Rb2TiSe2S (space group P-1) by derived from the RPA on formation and cohesion (on r2SCAN's orbitals) => negative of the RPA specific enthalpy of formation 2.058 kJ/g
RbKZrCl3F3 (space group #147) by r2SCAN => crystal density 2.67 g/cm^3, E_compound − E_competing phases 38 meV/atom, cohesive energy 4.50 eV per atom
TiRuTeO7 (space group #4) by r2SCAN+rVV10 => max. atomic moment 0.92 μ_B, saturation magnetisation μ_0M_s 0.00 T
CaTi2O4 (space group #63), double counting: following, bands: pbesol, kelvin: 600 by PBEsol+DMFT at 600 K => proportion of the DMFT states at the poorer bandgap edge belonging to one kind of magnetic ion 0.00 %
SiN2O7 (space group P-1) by r2SCAN+rVV10 (remark: the magnetic order is undecided) => max. atomic moment 0.56 μ_B, saturation magnetisation μ_0M_s 0.05 T, ferromagnetic stabilization energy relative to the lowest competing magnetic order 0.0 meV per magnetic atom
SrGa2Sb2 (space group #194) by r2SCAN+rVV10 => magnetization M 0.00 Bohr magnetons per atom
Ti2GeO2 (space group #1) by r2SCAN => average volume per atom 12.4 A^3/atom
(011) Mg2ZrB4O10 surface (space group #7) by r2SCAN (remark: may be polar) => specific surface energy 1.58 J m⁻²
Zn3InGaN4 (space group #215) by r2SCAN => formation energy per atom 0.11 eV per atom
BiTaCl8 (space group #62) by rev-vdW-DF2 => magnetization M 0.00 Bohr magnetons per atom
NaRu2O4F2 (space group #136) by r2SCAN => magnetization M 0.00 Bohr magnetons per atom
CuAl2PN4 (space group #7) by derived from r2SCAN and from AFQMC on cohesion (with the RPA's size correction) => AFQMC cohesive energy density 0.518 eV/Å³
Sc2Fe3Si3 (space group #12) by r2SCAN => average volume per atom 14.7 A^3/atom
MgZn2FeSn2O8 (space group #17) by r2SCAN+U => G 67 GPa, elastic modulus 176 GPa
CdIn2GeAs4 (space group #82) by r2SCAN+rVV10 => magnetization M 0.00 Bohr magnetons per atom
chalcopyrite ZnGeAs2 (space group I-42d) by derived from AFQMC on cohesion (with the RPA's size correction) => correlation part of the cohesive energy 1.69 eV per atom
Cu2SnO4 (space group I41/amd) by r2SCAN+U => calculated band-gap energy 1.60 eV
Ti5W3In2 (space group #123) by r2SCAN => formation energy per atom -0.17 eV per atom
Ti2PdIn (space group #139) by PBEsol => calculated band-gap energy 0.00 eV
FeGa2Sn (space group #136) by r2SCAN => calculated band-gap energy 0.00 eV
(102) As2Se2S surface (space group #12) by r2SCAN+rVV10 => specific surface energy 0.25 J m⁻²
TiGeNbTe4 (space group #2) by r2SCAN+rVV10 => max. atomic moment 0.37 μ_B, saturation magnetisation μ_0M_s 0.00 T, absolute spin polarisation at the Fermi level 0.00 %, ferromagnetic stabilization energy relative to the lowest competing magnetic order -7 meV per magnetic atom
In3AsS6 (space group #12) by r2SCAN+rVV10 => calculated minimum direct energy gap 1.19 eV
NiWS4 (space group Ibam) by r2SCAN+rVV10 => magnetization M 0.00 Bohr magnetons per atom
Nd(CO3)2 (space group #15) by r2SCAN (remark: 4f moments left out) => max. atomic moment 0.15 μ_B, saturation magnetisation μ_0M_s 0.11 T, absolute spin polarisation at the Fermi level 100 %
Ge2SiP4 (space group Pnma) by r2SCAN+rVV10 => crystal density 3.10 g/cm^3, E_compound − E_competing phases 56 meV/atom, cohesive energy 3.90 eV per atom
copper germanate (space group #9) by r2SCAN+U (remark: not an altermagnet) => maximum spin polarization of the current over all directions 0.00 %, largest altermagnetic splitting between spin-up and spin-down bands 0.00 eV, average AM spin splitting 0.000 eV
Ba3IrO6 (space group R-3) by r2SCAN => magnetization M 0.00 Bohr magnetons per atom
SrCoO2F (space group #2), spin polarization neglected by r2SCAN+U => calculated band-gap energy 2.76 eV
Ti3Cr3Ge2Si (space group P-62m), (10-10) surface by r2SCAN => WF 4.07 eV
BaCu2S2 (space group I41/amd) by r2SCAN => formation energy per atom -1.08 eV per atom
FeCoRhSbAs4 (space group Cc) by r2SCAN+rVV10 => max. atomic moment 1.61 μ_B, saturation magnetisation μ_0M_s 0.00 T, absolute spin polarisation at the Fermi level 0.00 %